Cu2CrSe4 [P-42m]
functional: r2SCAN+rVV10 and r2SCAN
elastic constant (C11): 91.8 GPa
elastic constant (C12): 17.7 GPa
elastic constant (C13): 10.6 GPa
elastic constant (C33): 34.8 GPa
elastic constant (C44): 8.0 GPa
elastic constant (C66): 17.4 GPa

Mg2Si2AsP3 [C2]
functional: r²SCAN
elastic constant (C46): 5.6 GPa

Ca3C3Se [P-6m2]
functional: r²SCAN
elastic constant (C11): 115 GPa
elastic constant (C12): 64.2 GPa
elastic constant (C13): 19.7 GPa
elastic constant (C33): 136 GPa
elastic constant (C44): 29.1 GPa

PZT 80/20 [Cm]
functional: r²SCAN
elastic constant (C11): 170 GPa
elastic constant (C12): 71.4 GPa
elastic constant (C13): 100 GPa
elastic constant (C22): 232 GPa
elastic constant (C23): 98.8 GPa
elastic constant (C33): 203 GPa

SrCaZn2F8 [I-4]
functional: r²SCAN
elastic constant (C16): 13.6 GPa

BaTaVO6 [P3]
functional: r²SCAN
elastic constant (C15): 19.2 GPa

(O2)SnF5 [C2]
functional: r2SCAN+rVV10 and HSE06
elastic constant (C44): 4.7 GPa
elastic constant (C55): 14.0 GPa
elastic constant (C66): 10.8 GPa
elastic constant (C15): 6.0 GPa
elastic constant (C25): -1.9 GPa
elastic constant (C35): 5.9 GPa

GaMoSbO6 [P42nm]
functional: r2SCAN and HSE06
elastic constant (C11): 288 GPa
elastic constant (C12): 191 GPa
elastic constant (C13): 161 GPa
elastic constant (C33): 451 GPa
elastic constant (C44): 88.6 GPa
elastic constant (C66): 206 GPa

CaAl2SiO6 [Cc]
functional: r²SCAN
elastic constant (C11): 259 GPa
elastic constant (C12): 91.3 GPa
elastic constant (C13): 84.3 GPa
elastic constant (C22): 261 GPa
elastic constant (C23): 88.7 GPa
elastic constant (C33): 283 GPa

K2PbP4O12 [I-4]
functional: r²SCAN
elastic constant (C16): -4.1 GPa

Ba3ZnB5O10(PO4) [Pmn21]
functional: r²SCAN
elastic constant (C11): 152 GPa
elastic constant (C12): 47.6 GPa
elastic constant (C13): 70.6 GPa
elastic constant (C22): 142 GPa
elastic constant (C23): 41.7 GPa
elastic constant (C33): 121 GPa

Ag2CdSiTeSe3 [Cm]
functional: r2SCAN+rVV10 and r2SCAN
elastic constant (C46): 0.1 GPa

α-Eu2GeS4
functional: r2SCAN and HSE06
elastic constant (C11): 72.3 GPa
elastic constant (C12): 21.4 GPa
elastic constant (C13): 27.3 GPa
elastic constant (C22): 58.5 GPa
elastic constant (C23): 20.0 GPa
elastic constant (C33): 75.2 GPa

Na3Eu(CO3)3 [Ama2]
functional: r2SCAN and HSE06
elastic constant (C11): 134 GPa
elastic constant (C12): 34.0 GPa
elastic constant (C13): 42.5 GPa
elastic constant (C22): 121 GPa
elastic constant (C23): 40.5 GPa
elastic constant (C33): 72.2 GPa

ZnBeTe2 [R3m]
functional: r2SCAN+rVV10 and r2SCAN
elastic constant (C11): 102 GPa
elastic constant (C12): 34.2 GPa
elastic constant (C13): 29.3 GPa
elastic constant (C33): 116 GPa
elastic constant (C44): 28.3 GPa
elastic constant (C14): -8.8 GPa

Li2In2GeSe6 [Cc]
functional: r2SCAN+rVV10 and r2SCAN
elastic constant (C11): 49.7 GPa
elastic constant (C12): 21.5 GPa
elastic constant (C13): 14.6 GPa
elastic constant (C22): 38.7 GPa
elastic constant (C23): 14.4 GPa
elastic constant (C33): 59.1 GPa

Cu2MgSiSe3S [Cm]
functional: r²SCAN
elastic constant (C46): -0.5 GPa

AlGeP [P3m1]
functional: r²SCAN
elastic constant (C11): 163 GPa
elastic constant (C12): 48.5 GPa
elastic constant (C13): 37.7 GPa
elastic constant (C33): 174 GPa
elastic constant (C44): 45.7 GPa
elastic constant (C14): -13.5 GPa

Ca2CrVO7 [Cm]
functional: r2SCAN+U and HSE06
elastic constant (C46): 16.4 GPa

KBi(SO4)Cl2 [P2_12_12_1]
functional: r²SCAN
elastic constant (C44): 12.0 GPa
elastic constant (C55): 12.4 GPa
elastic constant (C66): 9.8 GPa

nickel dioxide [P6_3mc]
functional: r2SCAN+U+rVV10 and r2SCAN+U
elastic constant (C11): 396 GPa
elastic constant (C12): 97.2 GPa
elastic constant (C13): 24.0 GPa
elastic constant (C33): 48.8 GPa
elastic constant (C44): 13.1 GPa

GaAs3O9 [Cc]
functional: r²SCAN
elastic constant (C11): 106 GPa
elastic constant (C12): 52.0 GPa
elastic constant (C13): 25.8 GPa
elastic constant (C22): 123 GPa
elastic constant (C23): 35.4 GPa
elastic constant (C33): 77.6 GPa

BaGe2As2 [P4_2mc]
functional: r2SCAN+rVV10 and r2SCAN
elastic constant (C11): 107 GPa
elastic constant (C12): 18.7 GPa
elastic constant (C13): 31.1 GPa
elastic constant (C33): 91.6 GPa
elastic constant (C44): 33.9 GPa
elastic constant (C66): 24.1 GPa

CdZnSe2 [Cm]
functional: r2SCAN+rVV10 and r2SCAN
elastic constant (C46): 6.7 GPa